{"formula": "a-InGaZnO (In:Ga:Zn = 1:2:1)", "case": "Ga atom (bonded to 4 O; 3.72 Å from the defect) (the higher in coupling of 2 such) at an O vacancy (charge 0; the missing O was bonded to 3 In and 1 Ga; nearest metals In at 1.3 Å, Ga at 2.0 Å, In at 2.4 Å, In at 2.5 Å and Zn at 3.1 Å)", "xc": "HSE06 on r2SCAN geometries", "remark": "such values missed their lab check; a learned potential made the glass", "quadrupole coupling C_Q of ⁷¹Ga [MHz]": 20.5}
{"formula": "reaction Cu(hfac)(vtms)(g) + 3 [Al(CH3)2Cl]2(g) → CuAl2(s) + Al(hfac)(CH3)2(g) + 3 Al(CH3)Cl2(g) + vtms(g) + 7/3 CH3CCH(g) + 35/6 H2(g)", "case": "hfac: hexafluoroacetylacetonate, vtms: vinyltrimethylsilane, SiC5H12", "xc": "ωB97M(2) with measured sublimation enthalpies and rev-vdW-DF2's formation energy of the solid", "remark": "the same calculation in ωB97M-V missed its lab check", "reaction enthalpy at 298 K [eV]": 8.54}
{"formula": "gas-phase reaction Ba(OtBu)2 → Ba(OH)(OtBu) + Me2C=CH2", "xc": "transition-state theory on CCSD(T)//PBE0-D3(BJ)", "remark": "not checked against measurements", "log10 of the high-pressure rate constant in s⁻¹ (200 °C)": -15.7, "log10 of the high-pressure rate constant in s⁻¹ (300 °C)": -10.7, "log10 of the high-pressure rate constant in s⁻¹ (400 °C)": -7.1}
{"formula": "tetragonal HfO₂ (P42/nmc) with cation sites 6.25% occupied by Al and O sites 1.56% vacant for compensation and 1.56% vacant uncompensated", "case": "stress-free, one quasi-random Hf30Al2O62 cell", "xc": "LDA", "remark": "not checked against measurements; the tetragonal cell is distorted, and is tetragonal only on average; the cell is held, and may deform if free", "mean optical permittivity": 5.26}
{"formula": "gaseous ZnH(NMe2)⁻", "case": "doublet, anion of: (dimethylamido)hydridozinc", "xc": "ωB97X-D3(BJ)", "remark": "the ion is at best metastable", "Hirshfeld charge on the Zn atom [e]": -0.15, "Hirshfeld charge on the lone H on the central Zn [e]": -0.26, "Hirshfeld charge on the dimethylamido ligand [e]": -0.59, "Hirshfeld spin population on the Zn atom": 0.77, "Hirshfeld spin population on the lone H on the central Zn": 0.08, "Hirshfeld spin population on the dimethylamido ligand": 0.15}
{"formula": "beta-Si₃N₄", "case": "Si self-interstitial (Siᵢ), net spin 0 μB at charge 0 and 1 μB at charge -1", "xc": "HSE06", "remark": "the spin is unsure; a lower electronic state was found; one vibration describes it poorly; such values missed their lab check", "Huang Rhys factor (charge 0, from the geometry of charge -1)": 32, "effective phonon energy (charge 0, along the 0/-1 configuration coordinate) [meV]": 34, "Huang Rhys factor (charge -1, from the geometry of charge 0)": 45, "effective phonon energy (charge -1, along the 0/-1 configuration coordinate) [meV]": 29, "emission width at 0 K (hole capture at charge -1) [eV]": 0.42}
{"formula": "a-InGaZnO (In:Ga:Zn = 2:1:3)", "case": "O atom (bonded to 2 In and 1 Zn; 3.09 Å from the defect) at interstitial H (charge -1; as H on metal; nearest metals Zn at 1.6 Å, Zn at 1.9 Å, Zn at 2.1 Å, Zn at 2.3 Å and Zn at 3.0 Å)", "xc": "r2SCAN", "remark": "not checked against measurements; a learned potential made the glass; usually not the lowest form at this charge; without the cell's charged background, about 0.2 eV higher per unit of positive charge; with the core hole its sign may differ", "initial-state O 1s binding-energy shift (relative to its element's mean in the defect-free film) [eV]": -0.91, "initial-state O 1s binding-energy shift (relative to the same atom without the defect) [eV]": -0.04}
{"formula": "Y-doped wurtzite GaN with Y on 16.7% of cation sites", "case": "(0001) film at -2% biaxial strain, one quasi-random Ga40Y8N48 cell, single domain", "xc": "LDA", "remark": "the same calculation in r2SCAN+rVV10 missed its lab check", "piezoelectric constant d33,f of a clamped film (along its normal) [pm/V]": 2.91}
{"formula": "CuAl", "sg": "C2/m", "case": "off-center Cl on Cu's site, the 2a Cu site, cell with β = 125°", "xc": "r2SCAN + defect scattering theory", "remark": "not checked against measurements", "residual resistivity in the dilute limit (averaged over directions) [μΩ cm per at.%]": 18.3, "residual resistivity in the dilute limit (along a) [μΩ cm per at.%]": 22.2, "residual resistivity in the dilute limit (along b) [μΩ cm per at.%]": 13.7, "residual resistivity in the dilute limit (along c) [μΩ cm per at.%]": 17.6}
{"formula": "surface reaction NH₃(ad) → NH₂(ad) + H(ad) on ethylbenzene-modified Mo(110) (1.1 molecules nm⁻²)", "case": "1.75 nm² cell, PhEt: ethylbenzene", "xc": "harmonic transition-state theory on r2SCAN+rVV10//rev-vdW-DF2", "remark": "the same calculation in rev-vdW-DF2 missed its lab check on clean surfaces' barriers; any barrier to entering the layer is left out", "log10 of the reaction probability per collision from the gas (300 °C, if the layer doesn't block it)": -0.1}
{"formula": "parallel two-layer stack with HfSe₂ (AbC) below and PtSe₂ (AbC) above", "case": "sites lettered from the bottom, anions in capitals, strained to a common lattice", "xc": "optB86b-vdW", "remark": "not checked against measurements", "valence band maximum relative to the vacuum above [eV]": -5.672, "conduction band minimum relative to the vacuum above [eV]": -5.233}
{"formula": "the gas-phase reaction SeH(NH2) → Se + NH3", "xc": "transition-state theory on r2SCAN-D4//PBE0-D3(BJ)", "remark": "not checked against measurements; the products need a change of spin", "log10 of the high-pressure rate constant in s⁻¹ (200 °C)": -3.2, "log10 of the high-pressure rate constant in s⁻¹ (300 °C)": -0.3, "log10 of the high-pressure rate constant in s⁻¹ (400 °C)": 1.7}
{"formula": "Li₂AgAl", "sg": "F-43m", "case": "(001) top surface, current in that plane and perpendicular to [110], single crystal with fully diffuse surfaces", "xc": "r2SCAN + a Boltzmann size-effect model", "remark": "not checked against measurements; its bulk resistivity comes from a calculation that missed its lab check", "square-wire resistivity at 295 K (5 nm wide) [μΩ cm]": 25.0, "square-wire resistivity at 295 K (10 nm wide) [μΩ cm]": 15.5, "square-wire resistivity at 295 K (20 nm wide) [μΩ cm]": 10.8}
{"formula": "TiO₂ (amorphous)", "case": "reaction Ti-O + HF → Ti-F + H-O of one molecule with one Ti-O bond, at one 1.79 Å bond picked for a low product, with the attacked Ti bonded to 5 O, and the leaving O to 2 Ti at an angle of 138° to the bond, with the molecule beside it, before it reacts", "xc": "r2SCAN+rVV10", "remark": "a learned potential made the glass; other bonds change too", "Bader charge of the attacked Ti [e]": 2.29, "Bader charge of the leaving O [e]": -1.05, "Bader charge of the molecule's F [e]": -0.80, "Bader charge of the transferred H [e]": 0.75}
{"formula": "SiF_ads → F_ads + Si_ads step on the Si-terminated Mo₃Si(110) surface", "xc": "RPBE//rev-vdW-DF2", "activation barrier from the adsorbed reactant [eV]": 0.61}
{"formula": "interstitial H near the interface of pseudomorphic Si0.75Ge0.25 on Si(001)", "case": "4.1 Å into the Si from interface 1, bonded to 2 Si at charge +1, bonded to 1 Si at charge -1", "xc": "HSE06", "remark": "one site in one model; a metastable level; its depth differs with its charge; this method missed its lab check; includes rebonding", "vertical level above valence band of Si0.75Ge0.25 (charge +1 to 0) [eV]": 0.70, "relaxation energy after the vertical transition (charge +1 to 0) [eV]": 0.04, "vertical level above valence band of Si0.75Ge0.25 (charge 0 to +1) [eV]": 0.61, "relaxation energy after the vertical transition (charge 0 to +1) [eV]": 0.05, "mass-weighted displacement ΔQ between the charge states (+1/0) [amu^½ Å]": 5.3}
{"formula": "Si₄O₅N₂ (amorphous)", "case": "reaction Si-N + HF → Si-F + H-N of one molecule with one Si-N bond, at one 1.73 Å bond picked as typical, with the attacked Si bonded to 2 O and 2 N, and the leaving N to 3 Si at angles of 107° and 129° to the bond", "xc": "rev-vdW-DF2 on r2SCAN+rVV10 geometries", "remark": "the same calculation in r2SCAN+rVV10 missed its lab check on reaction energies; a learned potential made the glass; the attacked bond doesn't fully break", "reaction energy (from the free gas and the empty glass, negative if favourable) [eV]": 0.43}
{"formula": "P_ad on free-standing ML 2H-WS₂", "xc": "rev-vdW-DF2", "remark": "the same atoms are lower as another defect; not checked against measurements", "formation energy when neutral (from black P) [eV]": 2.92}
{"formula": "gas-phase reaction [NbF5]2 → 2 NbF5", "xc": "CCSD(T)//PBE0-D3(BJ)", "remark": "not checked against measurements", "dissociation enthalpy at 298 K [kJ/mol]": 104.3}
{"formula": "cyclo[C(CC)CHCHCCHCH]* + O* → cyclo[C(CC)CCHCCHCH]* + OH* on Ru(10-11)", "xc": "optB88-vdW//rev-vdW-DF2", "remark": "not checked against measurements", "reaction energy (each species adsorbed separately) [eV]": 0.72}
{"formula": "amorphous SiO₂ with an OH coverage of 4.1 nm⁻²", "case": "etch step (*O)SiF3 + HF(g) + HF(g) → *OH + HF(g) + SiF4(g) (HF breaking the last Si-O back bond, with a second HF as the proton's relay; once the site has reacted with 1 HF), at a site where one Si atom starts bonded to F at 1.56, F at 1.57, F at 1.57, O at 1.59 Å, 1.45 nm² cell", "xc": "transition-state theory on RPBE//r2SCAN+rVV10", "remark": "r2SCAN+rVV10 missed its lab check on barriers; one patch of a glass that a learned potential made; one site of one small amorphous model; the surface is metastable, as it has a lower form", "log10 of the rate constant of crossing the barrier in s⁻¹ (from the adsorbed state, 25 °C)": -13.4, "log10 of the rate constant of crossing the barrier in s⁻¹ (from the adsorbed state, 250 °C)": -2.6, "log10 of the rate constant of crossing the barrier in s⁻¹ (from the adsorbed state, 600 °C)": 3.2}
{"formula": "the reaction SiH2SiH2* → 2 SiH2* on Co/Si-terminated CoSi(100)", "xc": "rev-vdW-DF2", "remark": "the saddle has no imaginary mode on a rigid slab", "Si-Si distance in the transition state (breaking bond) [Å]": 3.16, "net Bader charge on the adsorbate in the transition state [e]": 0.36, "zero-point correction to the forward barrier [eV]": -0.02}
{"formula": "low-density a-InGaZnO₄ (ρ = 5.24 g/cm³)", "case": "In atom (bonded to 5 O at 2.02 to 2.24 Å), defect-free, quenched sample 3", "xc": "LAK on r2SCAN geometries", "remark": "such values missed their lab check, which had only other elements; a learned potential made the glass", "quadrupole coupling C_Q of ¹¹⁵In [MHz]": -192}
{"formula": "gas-phase OH⁺ formation via e⁻ + BF(OH) → BF + OH⁺ + 2e⁻", "xc": "PBE0-D3(BJ)//ωB97X-D3(BJ)", "remark": "not checked against measurements", "thermochemical threshold energy at 0 K [eV]": 17.20}
{"formula": "cubic Dy₂O₃", "case": "interstitial Mo atom (Moᵢ)", "xc": "HSE06", "distance from the Mo atom to its nearest neighbour, O (charge 0) [Å]": 2.29}
{"formula": "Pt₅Al₃", "sg": "Pbam", "case": "r2SCAN structure, axes c < a < b", "xc": "r2SCAN", "product ρλ of resistivity and mean free path (constant mean free path, along a) [×10⁻¹⁶ Ω m²]": 26.4, "product ρλ of resistivity and mean free path (constant mean free path, along b) [×10⁻¹⁶ Ω m²]": 14.6, "product ρλ of resistivity and mean free path (constant mean free path, along c) [×10⁻¹⁶ Ω m²]": 22.1, "product ρλ of resistivity and mean free path (constant mean free path, from the conductivity's mean over directions) [×10⁻¹⁶ Ω m²]": 19.8}
{"formula": "diamond cubic Si", "sg": "Fd-3m", "case": "substitutional Os impurity (OsSi), in its lowest form at each charge", "xc": "DD-r2SCAN", "relaxation volume (charge 0) [Å³]": -1.7, "slope of the formation energy with tensile biaxial strain in the (001) plane (charge 0) [meV/%]": 13, "slope of the formation energy with tensile strain under uniaxial stress along [110] (charge 0) [meV/%]": 6}
{"formula": "SiO₂ on the {0001} faces of 4H-SiC (structural model 4)", "case": "C atom (bonded to 3 Si at 1.79 to 1.80 Å; 2.0 Å from the defect's centre; 3.1 Å into the 4H-SiC from the interface at the C face (000-1) of 4H-SiC) at a Si vacancy (charge -2; spin moment 2 μB; 3.9 Å into the 4H-SiC from the interface at the C face (000-1) of 4H-SiC) in a stack", "xc": "HSE06 ΔSCF", "remark": "atoms' shifts narrowly missed their lab check; one small model of the interface; the mean of any spin-split line", "core-level C 1s binding-energy shift (relative to the same atom without the defect) [eV]": -2.66}
{"formula": "isolated manganese atom on a free-standing hexagonal BN monolayer with a divacancy", "xc": "HSE06+rVV10 on r2SCAN+rVV10 geometries", "remark": "not checked against measurements; leaving the opening costs more", "barrier to pass through the sheet from where it lands [eV]": 0.04}
{"formula": "reaction Ti(N(CH3)2)4* + H* → Ti(N(CH3)2)3* + HN(CH3)2* on Si-terminated C54-TiSi2(111)", "xc": "RPBE//rev-vdW-DF2", "remark": "this method puts whole depositions too far uphill", "reaction energy (each species adsorbed separately) [eV]": -0.46}
{"formula": "Ru(0001)/double-layer graphene coincidence interface containing Mo", "case": "one solute atom per 0.82 nm², matched at 13:16 surface cells, rotated by 13.9°, graphene strained by -1% and -1%", "xc": "r2SCAN+rVV10", "remark": "not checked against measurements; an idealized interface, with no sites tried inside the graphene", "free-surface segregation energy from a substitutional site in bulk Ru (negative if bound) (solute on the Ru fracture surface) [eV]": -0.33}
{"formula": "single Pd atom on free-standing monolayer 1H-MoSe₂ with a V_MoSe3 vacancy complex (one Mo and three neighbouring Se, cut from the upper face)", "case": "at the transition state for passing through", "xc": "r2SCAN+rVV10", "height above the sheet's mid-plane [Å]": -1.32, "Bader charge of Pd [e]": -0.04, "Hirshfeld moment of Pd [μB]": 0.05, "net spin moment [μB]": 0, "shortest Pd-Se distance [Å]": 2.39, "shortest Pd-Mo distance [Å]": 2.68}